Computed values

| compound | symmetry | theory | average volume per atom [Å³ per atom] |
|---|---|---|---|
| rhombohedral YGaAl₂O₆ | R3, No. 146 | GGA-PBE | 10.3 |